At the PBEsol + defect scattering theory level, carbon in an interstitial position complexed with a missing zirconium atom in orthorhombic ZrSi in Cmcm (remark: not checked against measurements) shows a residual resistivity in the dilute limit (averaged over directions) of 78.5 μΩ cm per at.%.

According to LAK + defect scattering theory, oxygen in an interstitial position complexed with a missing aluminum atom in orthorhombic Al₂Ti in Cmmm (vacancy on the 4j Al site, with the a axis shorter than b) (remark: not checked against measurements) has a residual resistivity in the dilute limit (averaged over directions) of 39.2 μΩ cm per at.%.

At the LAK + defect scattering theory level, F at a vacancy of Ni near Ni on Al's site in trigonal Ni₂Al₃ in P3̄m1 (replacing one 1a Al atom) (remark: not checked against measurements) shows a residual resistivity in the dilute limit (averaged over directions) of 40.9 μΩ cm per at.%.

At the r²SCAN + defect scattering theory level, nitrogen in an interstitial position complexed with a single vacancy in cubic Ta in Im3̄m shows a residual resistivity in the dilute limit of 8.92 μΩ cm per at.%.

According to PBEsol + defect scattering theory, one added atom of sulfur in orthorhombic TiSi₂ in Fddd (having taken the site of one Si, which it pushed off, with a the shortest axis and c the longest) (remark: not checked against measurements; less reliable, as a host atom has left its site) has a residual resistivity in the dilute limit (averaged over directions) of 14.7 μΩ cm per at.%.

According to RPBE + defect scattering theory, O at a vacancy of Pd near Pd on Al's site in trigonal Pd₂Al₃ in P3̄m1 (replacing one 2d Al atom) (remark: not checked against measurements) has a residual resistivity in the dilute limit (averaged over directions) of 27.8 μΩ cm per at.%.

At the PBEsol + defect scattering theory level, carbon in an interstitial position complexed with a single vacancy in cubic Ag in Fm3̄m shows a residual resistivity in the dilute limit of 10.1 μΩ cm per at.%.

At the r²SCAN + defect scattering theory level, O at a vacancy of Ni near Ni on Al's site in NiAl in Pm-3m (remark: not checked against measurements) shows a residual resistivity in the dilute limit of 15.8 μΩ cm per at.%.